Computed values

crystal, space group, functional, net magnetic moment μ [μ_B/atom]
PuIn, #123, TM, 2.9